Within DFT-r2SCAN, a dilute Mg solute in MnFe6Ga6 (Immm) (remark: it replaces Mn; with a chemical potential of -0.52 eV for the replaced atom) is found to have a heat of solution ΔH_sol from the pure element of -0.35 eV.